DFT results

formula; theory; remark; calculated Tauc gap [eV]; refractive index at 633 nm
amorphous (SiO2)0.62(BaO)0.38; r²SCAN with HSE06's shift; a learned potential made the glass; 6.138; 1.635
amorphous (HfO2)0.43(TiO2)0.31(ZrO2)0.26; r²SCAN with HSE06's shift; a learned potential made the glass; 4.385; 2.215